First-principles data

Crystal; Symmetry; System; Method; Highest power factor over relaxation time (300 K) [×10¹⁰ W/(m K² s)]; Highest power factor over relaxation time (600 K) [×10¹⁰ W/(m K² s)]; Highest power factor over relaxation time (900 K) [×10¹⁰ W/(m K² s)]
rhombohedral aluminum monoxycarbide (Al2CO); No. 166; electron transport; HSE06+SOC; 2.4; 6.7; 12